Computed values

crystal & space group & case & method & remark & result & experimental value \\
\hline
(P, Be) pair in the Al$_{6}$Ga$_{30}$N$_{36}$ host & - & - & HSE06 momentum matrix elements and transition energies & - & C$_{n}$,rad 0.838 10⁻¹³ cm³/s & - \\
TlInF6 & R-3 & - & r2SCAN+rVV10, averaged at 300 K & - & mean hole effective mass m$_{h}$* 3.34 m0 & - \\
Mg$_{2}$PdRh$_{2}$Sn$_{4}$ & P3m1, #156 & - & r2SCAN & - & E$_{form}$ -0.49 eV per atom & - \\
BaBiBrO$_{2}$ & P4/nmm, #129 & - & r2SCAN+rVV10 & - & net spin moment 0.00 μ_B/atom & - \\
Ge2O3Cl2 & P321 & - & r2SCAN & - & net spin moment 0.00 μ_B/atom & - \\
AsO$_{5}$Sb & P2$_{1}$2$_{1}$2$_{1}$, #19 & - & r2SCAN+rVV10 & or more & hole effective mass in the heaviest direction 50 m0 & - \\
As$_{2}$CaO$_{6}$ & P-31m, #162 & - & r2SCAN+rVV10, averaged at 300 K & - & mean hole effective mass m$_{h}$* 5.65 m0 & - \\
cation-first junction between GaIn$_{3}$P$_{2}$As$_{2}$ and underlying Ga$_{3}$InAs$_{4}$ held at +0.8% strain & - & - & PBEsol & - & magnitude of the barrier strain 1.04 % & - \\
2H-AlAuO$_{2}$ & - & - & r2SCAN & - & net spin moment 0.00 μ_B/atom & - \\
HfO2: monoclinic HfO2 with 1 C and 4 H added, in charge state +2, structure 566aa5 & - & - & PBEsol & - & E − E$_{initial}$ -0.39 eV & - \\
NdNiCuSi2 & I-4m2 & (001) surface & RPBE & - & E$_{ad}$ of N using RPBE -0.83 eV & - \\
GaSe, doped with 10^18.05 cm⁻³ Cd, grown at 900 °C with anion share 1 & - & - & HSE06 defect and phase energies in mass-action equilibrium & - & chemical-potential supersaturation 0.267 eV & - \\
CsRh4Pb4 & I4/m & (100) surface, another cut & PBE & - & surface energy σ 0.46 J/m^2 & - \\
(0001)-oriented AcRu$_{2}$ surface & P6$_{3}$/mmc, #194 & - & PBE & - & E$_{vac}$ − E$_{F}$ 2.35 eV & - \\
B3 OZn & - & - & r2SCAN+rVV10 & - & E$_{form}$ -1.66 eV per atom & OZn (wurtzite, P63mc): formation enthalpy -350.5 kJ/mol (298.15 K) \\
Cr(III)-doped Cs$_{2}$KScF$_{6}$ pressurized to 2.7 GPa & - & - & embedded-cluster CASCI(3,5) on r2SCAN orbitals & - & position of the ²E level 1.970 eV; Stokes shift of the ⁴T_2 state 0.342 eV; emission transition energy 1.420 eV & - \\